Calculated properties

compound; space group; system; method; remark; result
ordered Ga0.4Al0.6P; Cm, #8; +1.5% axial strain in the [100] direction; DFT-r2SCAN; -; "longest distance from Al to its first shell of neighbours 2.385 Å; mean transverse strain -0.296 %"
Al3B4P5As2; Imm2, #44; (010) in-plane biaxial strain of +0.75%; DFT-r2SCAN; -; "longest distance from Al to its first shell of neighbours 2.389 Å; strain normal to the (010) plane -0.304 %"
Ga4AlAs3Sb2; Imm2; at 0.5 GPa; DFT-HSE06; -; "longest distance from Al to its first shell of neighbours 2.479 Å; change in volume -0.708 %"
ordered Ta8Al0.5Ga0.5; C2/m, #12; at 5 GPa; DFT-r2SCAN; -; "longest distance from Al to its first shell of neighbours 3.385 Å; change in volume -2.414 %"
Mo3Al2C; P4132, #213; +0.8% axial strain in the [111] direction; DFT-r2SCAN; doubtful: a reported test of magnetic order or of stability may not show what is said of it; longest distance from Al to its first shell of neighbours 2.961 Å
In2AlGaSe4; P1; +0.8% biaxial strain in the (010) plane; DFT-PBEsol; -; "longest distance from Al to its first shell of neighbours 2.439 Å; strain normal to the (010) plane -0.577 %"
BAl6P2As5; Imm2; +0.5% biaxial strain in the (001) plane; DFT-r2SCAN; -; "longest distance from Al to its first shell of neighbours 2.437 Å; strain normal to the (001) plane -0.424 %"
MoCr5AlGa; Pmm2; +1.2% biaxial strain in the (001) plane; DFT-r2SCAN; -; "longest distance from Al to its first shell of neighbours 2.637 Å; strain normal to the (001) plane -0.717 %"